Computed values

orthorhombic Au<sub>3</sub>Ba<sub>6</sub>As<sub>2</sub>P (space group Immm)
functional: DFT-r2SCAN
mean interatomic distance between arsenic and its 8 nearest neighbouring atoms: 3.454 angstrom

monoclinic Ag<sub>8</sub>SbAs<sub>2</sub> (space group C2/m)
functional: DFT-r2SCAN
mean interatomic distance between arsenic and its 8 nearest neighbouring atoms: 2.726 angstrom

orthorhombic Mn<sub>7</sub>As<sub>2</sub>P<sub>2</sub> (space group Amm2)
functional: DFT-r2SCAN
mean interatomic distance between arsenic and its 8 nearest neighbouring atoms: 2.486 angstrom